DFT results

hydroxylated (111)-oriented slab of bixbyite In$_{2}$O$_{3}$ with 3.4 bridged OH groups per nm², surface In atom (bonded to 5 O, and to O of the adsorbate; 1.4 Å below the adsorbate-free surface's top heavy atom; one of 2 alike) beside reacted hexafluoroacetylacetone (enol) (split into C5HF6O2 (on In) and H (on O)), at a coverage of 0.56/nm²
functional: r2SCAN on r2SCAN+rVV10 geometries
remark: other products may be lower
Bader atomic charge q(In) in the electronic ground state: 1.95 e
Bader charge of In with the core hole (hole charge included): 2.38 e
difference between the highest and lowest initial-state In 3d5/2 shifts of like atoms: 0.07 eV

Ta$_{4}$N$_{3}$ (I4/mmm), In substitutional on Ta, defect rock-salt structure with ordered vacancies, lowest of the crystallographically distinct sites
functional: r2SCAN
In Bader charge: 1.03 e
In magnetic moment: 0 μ_B
relaxation volume: 4.1 Å³
nearest In–N separation: 2.28 Å
nearest In–Ta separation: 2.81 Å

Ta$_{4}$N$_{5}$ (I4/m), In substitutional on Ta
functional: r2SCAN
In Bader charge: 1.77 e
In magnetic moment: 0 μ_B
relaxation volume: 5.7 Å³
nearest In–N separation: 2.18 Å

trimolybdenum silicide (Pm-3n), one extra In atom, in a Si site, the original Si pushed off it
functional: r2SCAN
In Bader charge: -0.10 e
In magnetic moment: 0 μ_B
relaxation volume: 28.3 Å³
nearest In–Mo separation: 2.67 Å
nearest In–Si separation: 3.24 Å

TiTaN2 (I41/amd), In on Ta's site, an ordered alloy
functional: r2SCAN
In Bader charge: 1.75 e
In magnetic moment: 0 μ_B
relaxation volume: 5.3 Å³
nearest In–N separation: 2.20 Å

In interstitial in a-Hf$_{41}$Si$_{11}$N$_{48}$, seeded in the largest open-volume sites and relaxed, site-averaged
functional: r2SCAN
remark: a learned potential made the glass
QTAIM charge of In at the saddle point of the hop with the smallest migration barrier: -0.24 e
V$_{B}$(In) at the TS of the lowest-E$_{a}$ hop: 25.8 Å³
magnetic moment of In at the saddle point of the lowest-barrier hop: 0 μ_B
d$_{min}$(In–X), X = any atom, at the lowest-energy-barrier saddle point: 2.35 Å

In interstitial in a-La$_{2}$Si$_{2}$O$_{7}$, q = 0, average of the lowest-energy sites of the cells
functional: r2SCAN
remark: a learned potential made the glass
net Bader charge of In: 0.33 e
total magnetisation: 1 μ_B

titanium diboride (P6/mmm), In interstitial migration
functional: r2SCAN
Bader charge of In in the lowest-energy configuration: -0.39 e
magnetic moment of the indium atom in the minimum-energy configuration: 0 μ_B
defect-induced volume change upon relaxation, lowest-energy state: 28.1 Å³
minimum In-B distance in the ground state: 2.05 Å
minimum In-Ti distance in the ground state: 2.52 Å